α-quartz SiO2, Mg–N complex (Mg_{Si}–N_{O}), charge +1, spin 1, about C1 symmetry, nucleus: O with 2 Si at 1.59 to 1.63 Å, 2.79 Å from the atom with the most spin
functional: DD-PBE0 on HSE06 geometries
¹⁷O isotropic hyperfine coupling constant: -7.66 MHz
¹⁷O anisotropic HFCC A_aniso (A∥ = A_iso + 2A_aniso): -1.87 MHz
¹⁷O NQCC: -5.84 MHz
N↑ − N↓ in the atom's Voronoi cell: 0.020 electrons

monoclinic HfO2 in P21/c, interstitial B, charge 0, spin 1/2, about C1 symmetry, nucleus: O with 1 B at 1.50 Å and 3 Hf at 2.11 to 2.35 Å, 1.5 Å from the atom with the most spin
functional: PBEsol on HSE06 geometries
remark: this charge is never the stable one
¹⁷O isotropic hyperfine coupling constant: -20.2 MHz
¹⁷O anisotropic HFCC A_aniso (A∥ = A_iso + 2A_aniso): -9.57 MHz
N↑ − N↓ in the atom's Voronoi cell: 0.072 electrons